Calculations on the [Au(NO3)(OH)]⁻ anion in water (linear, singlet, ligand bound by 1 O; ligand, in any protonation state: nitrate) with B3LYP-D4/C-PCM with 12 explicit outer waters yield a mean Au–O_ligand bond distance of 2.067 Å, a mean Au–OH bond distance of 2.012 Å, a no. of H-bonds donated to outer H₂O of 1 and a total number of HBs accepted from the outer solvating waters of 5.